First-principles data

* ordered Sn0.4375Ge0.5625 [P1], neutral vacant tin site (Va_{Sn}) (site 6 of 7), supercell size: 32 atoms, chemical potential limit: Sn-rich: DFT (PBEsol) E_f 1.32 eV
* Y2Au2In [P4/mbm], neutral vacant yttrium site (Va_{Y}), 30-atom cell, μ_i = μ_i(pure element): DFT (r2SCAN) E_f 3.19 eV
* YSc2AlC [P4/mmm], neutral native aluminum interstitial (Al_{i}), 30-atom cell, μ_i = μ_i(pure element): r2SCAN+SOC E_f 1.31 eV
* Nb3Te2 [I4/mmm], neutral antisite niobium on the tellurium sublattice (Nb_{Te}), supercell size: 25 atoms, chemical potential limit: Te-rich: DFT (LDA) (remark: doubtful: it includes the strain energy of another functional's geometry) E_f 3.46 eV
* Pt2Ge [I4/mmm], neutral vacant platinum site (Va_{Pt}), supercell size: 24 atoms, chemical potential limit: Ge-rich: hybrid DFT (HSE06) (remark: doubtful: it includes the strain energy of another functional's geometry) E_f 0.72 eV
* SrY2Sn9 [P4/mmm], neutral vacant tin site (Va_{Sn}) (site 4 of 4), 24-atom cell, μ_i = μ_i(pure element): BEEF-vdW (remark: doubtful: it includes the strain energy of another functional's geometry) E_f 0.69 eV
* Mg2MnAu9 [P4/mmm], neutral Au vacancy (site 1 of 4), 24-atom cell, from the pure elements: hybrid DFT (HSE06) (remark: doubtful: it includes the strain energy of another functional's geometry) E_f 0.71 eV
* In5GaP5As [Pmm2], neutral vacant phosphorus site (Va_{P}) (site 1 of 5), 24-atom cell, μ_i = μ_i(pure element): rMS-RPBEl (remark: doubtful: it includes the strain energy of another functional's geometry) E_f 2.20 eV
* Na3MoCl6 [P-31c], neutral Cl vacancy, 40-atom cell, from the pure elements: hybrid DFT (HSE06) (remark: doubtful: it includes the strain energy of another functional's geometry) E_f 3.32 eV
* CaCu2Ga3 [P6/mmm], neutral antisite gallium on the copper sublattice (Ga_{Cu}), 36-atom cell, μ_i = μ_i(pure element): r2SCAN+D3(BJ) (remark: doubtful: it includes the strain energy of another functional's geometry) E_f 0.46 eV
* Ti5In3 [P63/mcm], neutral vacant titanium site (Va_{Ti}) (8-fold site), supercell size: 32 atoms, chemical potential limit: In-rich: PET-OMat-S (machine-learned potential) E_f 0.98 eV
* La2CuMn3Ge4 [P-4m2], neutral antisite lanthanum on the manganese sublattice (La_{Mn}) (site 1 of 3), 30-atom cell, μ_i = μ_i(pure element): DFT (r2SCAN) E_f 1.53 eV
* Ta5Cr [Cmmm], neutral vacant chromium site (Va_{Cr}), supercell size: 24 atoms, chemical potential limit: Ta-rich: r2SCAN+rVV10 E_f 2.96 eV
* Ru3Pt4NiAl4 [Cm], neutral Al vacancy (next to 3 Al, 4 Pt and 3 Ru), 36-atom cell, from the pure elements: DFT (r2SCAN) E_f 1.70 eV
* In8P3AsSb4 [Pm], neutral As-on-Sb antisite (site 1 of 4), 32-atom cell, from the pure elements: DFT (PBEsol) E_f -0.31 eV
* Cs2NaAsBr6 [Fm-3m], neutral vacant cesium site (Va_{Cs}), 30-atom cell, μ_i = μ_i(pure element): r2SCAN+rVV10 (remark: doubtful: it includes the strain energy of another functional's geometry) E_f 5.59 eV
* ordered InTe0.5Se0.375S0.125 [Pm], neutral vacant indium site (Va_{In}) (site 6 of 8), 32-atom cell, μ_i = μ_i(pure element): r2SCAN+D3(BJ) E_f 3.23 eV
* Au2GeSb [R-3m], neutral vacant antimony site (Va_{Sb}), 28-atom cell, μ_i = μ_i(pure element): r2SCAN+rVV10 (remark: doubtful: the cell's symmetry or starting geometry may have kept it from a lower structure) E_f 1.21 eV
* RuIr [Cm], neutral antisite iridium on the ruthenium sublattice (Ir_{Ru}) (site 4 of 5), supercell size: 30 atoms, chemical potential limit: Ir-rich: DFT (r2SCAN) E_f 0.00 eV
* Pd8InAl2 [P-1], neutral vacant palladium site (Va_{Pd}) (next to 1 Al, 2 In and 9 Pd), 33-atom cell, μ_i = μ_i(pure element): DFT (r2SCAN) E_f 1.44 eV
* Si7GeSn6 [Imm2], neutral vacant tin site (Va_{Sn}) (site 2 of 6), 28-atom cell, μ_i = μ_i(pure element): hybrid DFT (HSE06) (remark: doubtful: it includes the strain energy of another functional's geometry) E_f 2.38 eV
* Ba2Pt6AlP [R-3m], neutral native barium interstitial (Ba_{i}), 30-atom cell, μ_i = μ_i(pure element): PET-MAD-S 1.6 (machine-learned potential) E_f 2.43 eV
* BiSb5Se6Te3 [P1], neutral antisite antimony on the tellurium sublattice (Sb_{Te}) (next to 2 Bi and 4 Sb), 30-atom cell, μ_i = μ_i(pure element): r2SCAN+D3(BJ) E_f 1.02 eV
* Sc2SbBi [R-3m], neutral antisite bismuth on the antimony sublattice (Bi_{Sb}), 28-atom cell, μ_i = μ_i(pure element): DFT (r2SCAN) E_f 0.57 eV
* CsRbTeF6 [P3], neutral interstitial lithium (Li_{i}), 27-atom cell, μ_i = μ_i(pure element): AM05 (remark: doubtful: it includes the strain energy of another functional's geometry) E_f -1.00 eV
* Ca2Ir2Al3 [C2/m], neutral Ca vacancy, 28-atom cell, from the pure elements: hybrid DFT (HSE06) (remark: doubtful: it includes the strain energy of another functional's geometry) E_f 2.91 eV
* InGa2P2Sb [Cm], neutral antisite indium on the gallium sublattice (In_{Ga}) (next to 2 P and 2 Sb), 36-atom cell, μ_i = μ_i(pure element): DFT (r2SCAN) E_f 0.40 eV
* HfZr12Al3 [P4/mmm], neutral vacant zirconium site (Va_{Zr}) (site 1 of 5), 32-atom cell, μ_i = μ_i(pure element): hybrid DFT (HSE06) (remark: doubtful: it includes the strain energy of another functional's geometry) E_f 2.79 eV
* Ru4Al3B2 [P4/mmm], neutral vacant aluminum site (Va_{Al}) (next to 4 Al, 2 B and 8 Ru), 36-atom cell, μ_i = μ_i(pure element): DFT (LDA) (remark: doubtful: it includes the strain energy of another functional's geometry) E_f 3.33 eV
* Ti2VCN2 [I4mm], neutral vacant vanadium site (Va_{V}), 30-atom cell, μ_i = μ_i(pure element): r2SCAN+rVV10 (remark: doubtful: it includes the strain energy of another functional's geometry) E_f 2.30 eV
* BaPdP [P213], neutral P interstitial, 24-atom cell, from the pure elements: OFR2 (remark: doubtful: it includes the strain energy of another functional's geometry) E_f 1.15 eV
* Ba2AuZn3 [Fmmm], neutral vacant gold site (Va_{Au}), 36-atom cell, μ_i = μ_i(pure element): DFT (r2SCAN) E_f 1.78 eV